Computed values

Ag3Bi (space group Pm-3m) by GGA-PBEsol → density ρ 11.24 g/cc, mean NN distance 3.030 Å, unit-cell parameter a 4.285 Å, average of the 12 shortest interatomic distances from the Bi site 3.030 Å